First-principles data

[rev-vdW-DF2] Pb3SnS4 (Amm2), arsenic substitutional on sulfur (next to 3 Pb and 2 Sn), 1 in 12: substitution energy = 1.91 eV
[MS2] HfSnS4 (Imma), bismuth substitutional on hafnium, 1 in 4 (remark: doubtful: it includes the strain energy of another functional's geometry): substitution energy = 4.60 eV
[HSE06] trirutile nickel tantalate, vanadium substitutional on nickel, 1 in 4 (remark: doubtful: it includes the strain energy of another functional's geometry): substitution energy = -2.27 eV
[MACE-MPA-0 (machine-learned potential)] germanium dioxide (Ama2), phosphorus substitutional on oxygen (site 2 of 3), 1 in 24: substitution energy = 4.33 eV
[r2SCAN] Ca5Y3S8 (R-3m), lead substitutional on calcium (site 1 of 3), 1 in 10: substitution energy = 4.17 eV
[r2SCAN+D3(BJ)-ATM] In4NAs3 (P-4m2), phosphorus substitutional on nitrogen, 1 in 4: substitution energy = -1.56 eV
[PBEsol] VPd4Ni3Ge4 (P-4m2), aluminum substitutional on nickel (site 3 of 3), 1 in 12: substitution energy = 1.07 eV
[PBEsol] K2HTiF7 (P21/m), vanadium substitutional on titanium, 1 in 4: substitution energy = 2.95 eV
[MACE-MPA-0+D3(BJ) (machine-learned potential)] beta-indium monoselenide, gold substitutional on indium, 1 in 16: substitution energy = 1.72 eV
[r2SCAN+rVV10+SOC] HfCoIn5 (P4/mmm), cadmium substitutional on indium (12-fold site), 1 in 20: substitution energy = -0.23 eV
[HSE06] LaYOs4 (F-43m), strontium substitutional on yttrium, 1 in 4: substitution energy = 2.09 eV
[r2SCAN] Sn2Ge3C (P3m1), nitrogen substitutional on carbon, 1 in 4: substitution energy = -0.69 eV